First-principles data

We ran r2SCAN on Al on Ge's site next to P on Ge's site in α-quartz GeO2 (P3121) (charge 0) (remark: such values missed their lab check) and found that its initial-state Ge 2p binding-energy shift from the perfect crystal (one atom 4.1 Å from the defect's centre) is -0.45 eV and its initial-state Ge 2p binding-energy shift from the perfect crystal (one atom 4.5 Å from the defect's centre) is 0.51 eV.